First-principles data

Q: What does HSE06 hybrid DFT give for hcp Au(112̄0) surface (7.1 Å thick film) (remark: doubtful)?
A: The vacuum work function is 4.92 eV.
Experiment gives Au (phase not stated) a work function of 5.1 eV (measured in UHV).

Task: estimate the r2SCAN+rVV10 result for a neutral vacancy on the rhodium sublattice (V_Rh) in orthorhombic AgRhGeS₄ (Imma) (28-atom supercell, referenced to the pure elements).
Answer: formation energy 4.77 eV